{"compound": "FeAl2B2", "space_group": "P4/mbm", "method": "PBEsol", "E_form [eV/atom]": -0.2}
{"compound": "Sc2Ga3", "space_group": "Immm", "system": "+1.5% biaxial strain in the (100) plane", "method": "PBEsol", "electronic DOS in a window of about ±0.2 eV centered on the Fermi energy [states/eV per atom]": 0.727}
{"compound": "BiAs3Se6", "space_group": "P21/m", "system": "+1.5% biaxial strain in the (001) plane", "method": "evGW0@r²SCAN", "remark": "doubtful: the step to a band edge, which was taken from another method's bands, may not hold here", "calculated energy gap [eV]": 1.0}
{"compound": "NiSiS", "space_group": "Pca2_1", "method": "PBEsol", "electron band mass [m0]": 0.97}
{"compound": "BaSrGa2H10", "space_group": "Imm2", "method": "HSE06", "calculated minimum vertical band gap [eV]": 4.507}
{"compound": "BaSr2MgBi2O", "space_group": "I4mm", "method": "HSE06", "E_form [eV/atom]": -1.3}
{"compound": "Cr2AgN", "space_group": "Pmmn", "method": "PET-OMat-S (machine-learned potential)", "remark": "not the ground state", "shear modulus (VRH average) [GPa]": 62.50, "E_Hill [GPa]": 155.3, "Poisson's ratio νH in the Hill approximation": 0.243, "polycrystalline longitudinal sound velocity [km/s]": 4.908, "aggregate shear-wave velocity VS [km/s]": 2.861, "Debye temperature (elastic) [K]": 409.5}
{"compound": "Nb2Co3Sn2", "space_group": "R3m", "method": "PBEsol", "electronic DOS in a window of about ±0.2 eV centered on the Fermi energy [states/eV per atom]": 0.949, "spin polarization around the Fermi energy [%]": -50.46, "max. atomic spin moment ms [Bohr magnetons]": 1.075}
{"compound": "PtCu5", "space_group": "P2/m", "method": "PBEsol", "volume per atom [A^3/atom]": 12}
{"compound": "Cd2OSe", "space_group": "P4/nmm", "system": "on the lattice of Ca2OSe", "method": "PBEsol", "electronic DOS in a window of about ±0.2 eV centered on the Fermi energy [states/eV per atom]": 0.204}
{"compound": "Ti2SnN", "space_group": "P6_3/mmc", "system": "-2% biaxial strain in the (0001) plane", "method": "PET-MAD-S 1.6 (machine-learned potential)", "total energy per atom referenced to zero strain [meV/atom]": 8.119, "mean in-plane normal stress in the tension-positive convention [GPa]": -4.763}
{"compound": "Sc5Bi4S", "space_group": "I4/mmm", "system": "on the lattice of Sc5Sb4S", "method": "r2SCAN", "second-order elastic constant C33 [GPa]": 193.9, "second-order elastic constant C44 [GPa]": 30.70, "Poisson's ratio νH in the Hill approximation": 0.273, "polycrystalline longitudinal sound velocity [km/s]": 4.350, "aggregate shear-wave velocity VS [km/s]": 2.429, "Debye temperature (elastic) [K]": 279.2}